r2SCAN on HSE06 geometries gives Y on La's site next to Y on La's site in hexagonal La2O3 in P-3m1 (charge +1, spin 1/2, about Cs symmetry, nucleus: La with 7 O at 2.37 to 2.71 Å, 4.34 Å from the atom with the most spin) (remark: the isotropic part lacks core polarization) a ¹³⁹La Fermi contact hyperfine coupling of 10.9 MHz and an axial component T of the ¹³⁹La A-tensor (A∥ = a_iso + 2T) of 6.45 MHz.